DFT results

When Li5Ag [P-62m] is calculated with DFT-r2SCAN, the electronic DOS in a window of about ±0.2 eV centered on the Fermi energy is 0.375 states/eV per atom. When WIr4Al5 [P4/mmm] is calculated with optB88-vdW, the electronic DOS in a window of about ±0.2 eV centered on the Fermi energy is 0.441 states/eV per atom. When YSc3C2Se2 [P3m1] (on the lattice of YSc3C2S2) is calculated with SCAN+rVV10, the electronic DOS in a window of about ±0.2 eV centered on the Fermi energy is 0.064 states/eV per atom. When NbW3 [P4/mmm] is calculated with DFT-r2SCAN, the electronic DOS in a window of about ±0.2 eV centered on the Fermi energy is 0.376 states/eV per atom, the ⟨vF⟩ is 8.039 10⁵ m/s, the directionally averaged bare plasma frequency is 7.258 eV, the bare in-plane plasma frequency ωp,ab is 7.276 eV, the intraband plasma frequency ωp (E ∥ c) is 7.222 eV and the direction-averaged resistivity scaling figure of merit (ρ0λ) is 8.957 10⁻¹⁶ Ω m². When half-Heusler MgPtSb [F-43m] (+1% biaxial strain in the (110) plane) is calculated with HSE12s, the electronic DOS in a window of about ±0.2 eV centered on the Fermi energy is 0.349 states/eV per atom, the ⟨vF⟩ is 9.408 10⁵ m/s, the strain-induced change in total energy is 1.844 meV/atom and the ⟨σ∥⟩ (tension positive) is 1.574 GPa. We ran r²SCAN+rVV10 on NbVAl [Imma] and found that its electronic DOS in a window of about ±0.2 eV centered on the Fermi energy is 0.834 states/eV per atom. When Ta8Ir [I4/mmm] is calculated with optB88-vdW, the electronic DOS in a window of about ±0.2 eV centered on the Fermi energy is 0.881 states/eV per atom. We ran DFT-r2SCAN on V8Pt [I4/mmm] and found that its electronic DOS in a window of about ±0.2 eV centered on the Fermi energy is 0.997 states/eV per atom.